Simulation summary

At the r²SCAN+rVV10 level, the reaction AlCl3(g) → AlCl2* + Cl* (dissociative adsorption; AlCl2 goes to the N rest atom and Cl to the In adatom) at an adatom and the nearest rest atom (bare In and bare N) on clean In-adatom InN(0001̄)-(2×2) surface (1.30 nm² cell) (remark: not checked against measurements) shows an adsorption energy before reaction (negative if bound) of -4.42 eV and an energy change on going from the separated reactants to the product of -4.41 eV. According to HSE06-D3(BJ)//r²SCAN+rVV10, the reaction O-H* + Ta(OEt)5 → O-Ta(OEt)4* + EtOH (first ligand exchange) on hydroxylated α-Al₂O₃(0001) slab carrying 15.3 bridging OH groups per square nanometre (1.37 nm² cell) (remark: not checked against measurements) has a reactant adsorption energy (negative if bound) of -2.21 eV, an energy of reaction ΔEr (reactants and products both separated) of -0.74 eV, a ΔE_rxn (separated reactants → separated products, best site found) of -1.52 eV, a relative energy of the adsorbed product state before desorption (separated reactants = 0) of -2.22 eV and a desorption energy of the gaseous byproduct of 1.48 eV. At the RPBE//r²SCAN+rVV10 level, the reaction GeCl2(g) + H* → GeHCl2* (insertion in a surface bond) at a surface Ge atom on H-covered Ge(001)-2×1 (2.56 nm² cell) (remark: not checked against measurements) shows an adsorption energy before reaction (negative if bound) of 0.21 eV and an energy change on going from the separated reactants to the product of -0.31 eV. According to r²SCAN+rVV10, the reaction B2H6 → H* + B2H5* (dissociative adsorption) on bare Co(0001) (0.84 nm² cell) (remark: not checked against measurements) has an adsorption energy before reaction (negative if bound) of -0.94 eV and an energy change on going from the separated reactants to the product of -1.58 eV. According to RPBE//r²SCAN+rVV10, the reaction O-Zr(NEtMe)2(OH)* + H2O → O-Zr(NEtMe)(OH)2* + HNEtMe (co-reactant's ligand exchange; following O-H* + Zr(NEtMe)4 → O-Zr(NEtMe)3* + HNEtMe and then O-Zr(NEtMe)3* + H2O → O-Zr(NEtMe)2(OH)* + HNEtMe; the grafted Zr is bonded to one O and one OH of the surface) on α-cristobalite SiO₂(101) surface with 4.9 single silanol groups/nm² (1.63 nm² cell) (remark: not checked against measurements) has a reactant adsorption energy (negative if bound) of -0.43 eV, an energy of reaction ΔEr (reactants and products both separated) of -1.10 eV, a relative energy of the adsorbed product state before desorption (separated reactants = 0) of -1.15 eV and a desorption energy of the gaseous byproduct of 0.06 eV. At the rev-vdW-DF2//r²SCAN+rVV10 level, the ligand transfer F* + TiCl4 → Cl* + TiFCl3, which hands Cl to a top Zr atom (originally bonded to 6 F) on β-ZrF₄(1̄11) slab (1.80 nm² cell) (remark: not checked against measurements) shows an adsorption energy before reaction (negative if bound) of -0.33 eV, a reaction energy at infinite separation of both reactants and products of 0.09 eV, a reaction energy with products still adsorbed, relative to the separated reactants of -0.29 eV and a desorption energy of the product molecule of 0.37 eV. According to r²SCAN+rVV10, the ligand transfer F* + SiCl(CH3)3 → Cl* + SiF(CH3)3, which hands Cl to a top Sc atom (originally bonded to 5 F) on ScF₃(100) (5-fold-coordinated site) (1.62 nm² cell) (remark: not checked against measurements) has an adsorption energy before reaction (negative if bound) of -1.09 eV, a reaction energy at infinite separation of both reactants and products of -0.35 eV, a reaction energy with products still adsorbed, relative to the separated reactants of -1.24 eV and a desorption energy of the product molecule of 0.88 eV. According to rev-vdW-DF2//r²SCAN+rVV10, the etch step (*Si)2(*SiCl)SiCl + CF3(g) → (*Si)2SiCl(CF3) + *SiCl• (CF3• breaking the Si-Si dimer bond) on Cl-Si(100) surface (2×1, 1 Cl on each dimer atom) (1.18 nm² cell) (remark: not checked against measurements) has a reactant adsorption energy (negative if bound) of -0.15 eV and an E_rxn (product minus isolated reactants) of -0.33 eV. At the rev-vdW-DF2//r²SCAN+rVV10 level, the etch step (*N)2(*NH)Si(SH) + HCl(g) → (*N)2(*NH)SiCl + H2S(g) (HCl replacing SH) on β-Si₃N₄(0001) (NH₂: 6.0 nm⁻², NH: 6.0 nm⁻²) (1.50 nm² cell) (remark: not checked against measurements; a proton is already shared or passed in the adsorbed state) shows a reactant adsorption energy (negative if bound) of -0.91 eV. At the RPBE//r²SCAN+rVV10 level, the etch step *Ga + *OH + HCl(g) → *Ga-Cl + H2O(g) (HCl turning OH into H2O; once the site has reacted with 1 HCl) on adsorbate-free β-Ga₂O₃(010) (1.37 nm² cell) (remark: not checked against measurements; the surface is metastable, as it has a lower form) shows a reactant adsorption energy (negative if bound) of 0.05 eV, an energy of reaction for infinitely separated reactants and products of 0.11 eV and a relative energy of the adsorbed product state (separated reactants = 0) of -0.60 eV. At the r²SCAN+rVV10 level, the reaction O-WCl4* + H2O → O-WCl3(OH)* + HCl (co-reactant's ligand exchange; following O-H* + WCl5 → O-WCl4* + HCl; the grafted W is bonded to one O and one OH of the surface) on a-InGaZnO₄ surface, OH coverage 6.9 nm⁻² (1.16 nm² cell) (remark: not checked against measurements; one patch of a glass that a learned potential made; the reference surface relaxed to a lower form; the starting fragment isn't quite the equation's) shows an adsorption energy before reaction (negative if bound) of -1.09 eV. At the HSE06-D3(BJ)//r²SCAN+rVV10 level, the etch step *W + *OH + HCl(g) → *W-Cl + H2O(g) (HCl turning OH into H2O; once the site has reacted with 1 HCl) on bare monoclinic WO3(001) (1.08 nm² cell) (remark: not checked against measurements) shows an adsorption energy before reaction (negative if bound) of -0.54 eV, a reaction energy at infinite separation of both reactants and products of 1.51 eV and a reaction energy with products still adsorbed, relative to the separated reactants of -0.60 eV. At the RPBE//r²SCAN+rVV10 level, the reaction O-H* + GeF4 → O-GeF3* + HF (first ligand exchange) on monoclinic HfO₂(1̄11) bearing 2.3 terminal OH and 2.3 bridging OH per nm² (hydroxylated) (1.31 nm² cell) (remark: not checked against measurements; other bonds change too) shows a reactant adsorption energy (negative if bound) of -1.00 eV. At the HSE06-D3(BJ)//r²SCAN+rVV10 level, the reaction O-H* + InMe3 → O-InMe2* + CH4 (first ligand exchange) on GaAs(110) surface terminated by one OH per top-layer Ga and one H per top-layer As (1.35 nm² cell) (remark: not checked against measurements) shows an adsorption energy before reaction (negative if bound) of -1.13 eV, an E_rxn (separated products vs. separated reactants) of -1.67 eV, an energy change from separated reactants to products still adsorbed on the surface of -1.88 eV and a desorption energy E_des (gaseous product) of 0.21 eV. According to r²SCAN+rVV10, the ligand transfer F* + BF2Cl → Cl* + BF3, which hands Cl to a top La atom (originally bonded to 9 F) on LaF3(0001) (1.33 nm² cell) (remark: not checked against measurements) has an adsorption energy before reaction (negative if bound) of -1.38 eV, a reaction energy at infinite separation of both reactants and products of -0.80 eV, a reaction energy with products still adsorbed, relative to the separated reactants of -1.27 eV and a desorption energy of the product molecule of 0.48 eV. According to r²SCAN+rVV10, the ligand transfer F* + BFCl2 → Cl* + BF2Cl, which hands Cl to a top Zn atom (originally bonded to 4 F and 1 O) on fluorinated wurtzite ZnO (101̄0) surface with an F coverage of 11.9 nm⁻² (1.34 nm² cell) (remark: not checked against measurements; the surface is metastable, as it has a lower form) has an adsorption energy before reaction (negative if bound) of -1.18 eV, a reaction energy at infinite separation of both reactants and products of -1.17 eV, a reaction energy with products still adsorbed, relative to the separated reactants of -2.25 eV and a desorption energy of the product molecule of 1.08 eV. At the ωB97M-V//r²SCAN+rVV10 level, the ligand transfer F* + Hacac → acac* + HF, which hands acac to a top Ga atom (originally bonded to 6 F) on hexacoordinate site on the (011̄2) face of GaF₃ (2.01 nm² cell) (remark: not checked against measurements) shows an adsorption energy before reaction (negative if bound) of -2.22 eV and a reaction energy at infinite separation of both reactants and products of -1.33 eV. At the rev-vdW-DF2//r²SCAN+rVV10 level, the ligand transfer F* + GeCl4 → Cl* + GeFCl3, which hands Cl to the added Al atom (originally bonded to 5 F) on α-AlF₃ (011̄2) surface with one additional AlF₃ unit on it (1.92 nm² cell) (remark: not checked against measurements) shows an adsorption energy before reaction (negative if bound) of -0.54 eV, a reaction energy with products still adsorbed, relative to the separated reactants of 0.30 eV and a reaction energy from the separated reactants to the separated products, in the surface's lowest form found of 0.43 eV. At the r²SCAN+rVV10 level, the etch step (*GeH)(*Si)2Si(OH) + H2O(g) → (*GeH)(*Si)Si(OH)2 + *SiH (H2O breaking the Si-Si back bond) on Si₀.₅Ge₀.₅(100) with Si–Ge heterodimers capped by OH at Si and H at Ge, on alternate sides of the row (at a site where one Si atom starts bonded to O at 1.66, Si at 2.35, Si at 2.37, Ge at 2.47 Å, 1.22 nm² cell) (remark: not checked against measurements; one random arrangement of the alloy) shows an adsorption energy before reaction (negative if bound) of -0.66 eV, an energy change from the separated reactants to the product of -0.62 eV and a reaction energy from the separated reactants to the product, at the best site found of -0.67 eV. According to HSE06-D3(BJ)//r²SCAN+rVV10, the reaction OH* + HCOOH → O2CH* + H2O (surface group's replacement) on rutile SnO₂(110), hydroxylated with 4.7 terminal OH/nm² and 4.7 bridging OH/nm² (1.29 nm² cell) (remark: not checked against measurements; sensitive to the slab's thickness) has an adsorption energy before reaction (negative if bound) of -0.79 eV, an E_rxn (separated products vs. separated reactants) of 0.07 eV, a reaction energy ΔE, separated reactants → separated products, at the most favorable site found of -0.24 eV, an energy change from separated reactants to products still adsorbed on the surface of -0.76 eV and a desorption energy E_des (gaseous product) of 0.83 eV. According to rev-vdW-DF2//r²SCAN+rVV10, the reaction Cl(g) + H* → HCl(g) (abstraction by a radical) at a surface C atom on H-covered diamond(001)-2×1 (1.01 nm² cell) (remark: not checked against measurements) has an adsorption energy before reaction (negative if bound) of -1.00 eV and an E_rxn (separated products vs. separated reactants) of 0.04 eV. At the HSE06-D3(BJ)//r²SCAN+rVV10 level, the reaction AsH2C(CH3)3(g) + CH3* → AsHC(CH3)3* + CH4(g) (exchange with a surface group; the molecule's H atom bonds to the surface group's C atom, and the rest of the molecule stays on the surface) at a surface Ga atom on otherwise clean GaP(001)-2×4 with mixed dimers (a neighbouring P bears H, 2.36 nm² cell) (remark: not checked against measurements) shows a reactant adsorption energy (negative if bound) of -1.20 eV, an energy of reaction ΔEr (reactants and products both separated) of -1.37 eV, a relative energy of the adsorbed product state before desorption (separated reactants = 0) of -1.53 eV and a desorption energy of the gaseous byproduct of 0.16 eV. According to rev-vdW-DF2//r²SCAN+rVV10, the ligand transfer F* + Ga(CH3)3 → CH3* + GaF(CH3)2, which hands CH3 to a top Zr atom (originally bonded to 5 F and 3 O) on F-terminated m-ZrO₂(1̄11) (18.0 F nm⁻²) (1.33 nm² cell) (remark: not checked against measurements; the starting site has a lower form; the surface is metastable, as it has a lower form) has an adsorption energy before reaction (negative if bound) of -0.41 eV, a reaction energy at infinite separation of both reactants and products of 0.94 eV, a reaction energy with products still adsorbed, relative to the separated reactants of -0.31 eV and a desorption energy of the product molecule of 1.24 eV. According to r²SCAN+rVV10, the etch step (*N)(*O)2Si(NH2) + HF(g) → (*O)2SiF(NH2) + *NH (HF breaking the Si-N back bond) on amorphous Si2N2O with 1.7 NH2, 3.4 OH and 3.4 NH per nm² (at the Si that starts bonded to O at 1.63, O at 1.64, N at 1.71 and N at 1.72 Å, whose 1.72 Å bond breaks, 1.18 nm² cell) (remark: not checked against measurements; one patch of a glass that a learned potential made; one site of one small amorphous model; the surface is metastable, as it has a lower form) has a reactant adsorption energy (negative if bound) of -0.99 eV. According to HSE06-D3(BJ)//r²SCAN+rVV10, the reaction NH3(g) + CH3* → NH2* + CH4(g) (exchange with a surface group; the molecule's H atom bonds to the surface group's C atom, and the rest of the molecule stays on the surface) at a surface Ga atom on otherwise clean GaN(101̄0) having one aluminum atom in the nearest like top site not bonded to the site (a neighbouring N bears H, 1.32 nm² cell) (remark: not checked against measurements) has an adsorption energy before reaction (negative if bound) of -2.02 eV, an E_rxn (separated products vs. separated reactants) of -0.69 eV and an energy change from separated reactants to products still adsorbed on the surface of -0.63 eV. At the r²SCAN+rVV10 level, the reaction O-H* + SiH3(NiPr2) → O-SiH3* + HNiPr2 (first ligand exchange) on TiN(111) terminated by a full O layer occupying the next N lattice sites, with one O in three bearing H (0.93 nm² cell) (remark: not checked against measurements) shows an adsorption energy before reaction (negative if bound) of -0.97 eV, an E_rxn (separated products vs. separated reactants) of -0.68 eV, a reaction energy ΔE, separated reactants → separated products, at the most favorable site found of -0.77 eV, an energy change from separated reactants to products still adsorbed on the surface of -1.26 eV and a desorption energy E_des (gaseous product) of 0.58 eV.